First-principles data

crystal	functional	remark	result
RhSn2 deposited on GaN(000-1)	r²SCAN	-	interface energy per unit area 1.50 J/m^2
Pm-3m RuAl(100) on F-43m CdTe(100)	r2SCAN+rVV10	this method failed a lab check: work of separation	interfacial work of separation 2.76 J/m^2
Sc2S3(001)/SrSb2O6(10-12) interface	r2SCAN+rVV10 with HSE06 band edges	-	ΔE_v (Sc2S3 relative to SrSb2O6) 2.75 eV; ΔE_c (Sc2S3 relative to SrSb2O6) -0.17 eV
BeCo deposited on amorphous ZrO2	r²SCAN	a learned potential made the glass; this method failed a lab check: effective work function on HfO₂	effective work function 4.165 eV